When tetragonal ScPdCuGe2 (I-4m2) is calculated with r2SCAN meta-GGA, the volume is 16.4 Å³ per atom. We ran r2SCAN+D3(BJ) on orthorhombic ordered ZrBr2.5Cl0.5 (Amm2) and found that its volume is 30.5 Å³ per atom. We ran HSE03 on orthorhombic Y4CS2 (Cmmm) and found that its theoretical band gap is 0.00 eV. We ran HISS on orthorhombic SrAg2AlGe (Imm2) and found that its theoretical band gap is 0.00 eV.